Computed values

Ru₃Se₄ in R-3m, rhombohedral by vdW-DF-cx => calculated energy band gap 0.00 eV
CrCsP₂S₇ in C2, monoclinic by r²SCAN+rVV10 (remark: doubtful: it includes the strain energy of another functional's geometry) => enthalpy of formation -0.80 eV per atom
Zr₄N₄AtI₃ in P-1, triclinic by PET-MAD-S 1.6+D3(BJ) (machine-learned potential) => bulk modulus B_0 39 GPa
Mn5Al3 in I4/mcm by r2SCAN meta-GGA => cell volume per atom 14.8 A^3/atom